Computed values

compound  case  theory  remark  result
non-crystalline SiO2 bearing 4.1 surface OH groups per nm²  reaction O-H* + O-Pd(hfac)* → (O)2Pd* + Hhfac (later ligand exchange; following O-H* + Pd(hfac)2 → O-Pd(hfac)* + Hhfac; the grafted Pd is bonded to one O and one OH of the surface), simulation cell of area 1.45 nm²  HSE06-D3(BJ)//r2SCAN+rVV10  r2SCAN+rVV10 missed its lab check on barriers; may be largely strain; one patch of a glass that a learned potential made; the path ends above the lowest product, and the step's own rise may be far lower  overall ΔE‡ including the desorption step (greatest rise from any state to any that follows it) 3.34 eV
migration of atomic nitrogen into the Ru(10-15) stepped surface  1.0 N atoms per nm², from the lowest-energy adsorption site to the lowest-energy subsurface site at depth ≤ 2.15 Å  BEEF-vdW on rescaled rev-vdW-DF2 geometries  the same calculation in rev-vdW-DF2 missed its lab check  ZPE-uncorrected overall barrier 1.61 eV